Simulation summary

Hf2SnO6 in P21/c
functional: r²SCANh
average volume per atom: 11.6 Å3/atom

tetragonal YC₂ in No. 139
functional: r2SCAN
bulk modulus B_0: 120 GPa

ordered RaW₀.₅Mo₀.₅O₃ in No. 166
functional: r²SCAN+U
magnetic moment: 0.20 Bohr magnetons per atom

alpha-MnAs in No. 194
functional: r2SCAN
E_form: -0.45 eV per atom
expt.: formation enthalpy -57.7 kJ/mol (NiAs type, 298 K)

Na5 O5 Sb1 in No. 12
functional: HSE06
computed E_g (direct): 3.63 eV

chalcopyrite-type ZnGeP₂
functional: r²SCAN+rVV10
E_form: -0.28 eV per atom
expt.: formation enthalpy -96.7 kJ/mol

ZnCo(SeO3)2 in P21/c
functional: r²SCAN+U
E_form: -1.17 eV per atom

Cr1 Sn2 in No. 15
functional: PBE
E_form: 0.13 eV per atom

Hg1 Se1 in No. 181
functional: PBE
ρ: 8.51 g/cm3
E_hull (compound itself excluded from the hull): 96 meV per atom
cohesive energy (E_coh): 1.52 eV per atom
density of states at the Fermi energy: 0.03 per eV per atom
expt.: Hg1 Se1 (F-43m): cohesive energy 1.82 eV per atom (298 K); Hg1 Se1 (sphalerite, F-43m): density 8.25 g/cm³

Ac2 Cd1 O4 in No. 227, non-spin-polarized
functional: r2SCAN
ρ: 7.57 g/cm3
cohesive energy (E_coh): 5.44 eV per atom

Fe1 Mn1 O4 in No. 65
functional: r2SCAN
ρ: 5.40 g/cm3
E_hull (compound itself excluded from the hull): 17 meV per atom
cohesive energy (E_coh): 4.90 eV per atom
density of states at the Fermi energy: 0.11 per eV per atom

Np1 Ti1 U1 in No. 187
functional: r2SCAN
magnetic moment: 0.00 Bohr magnetons per atom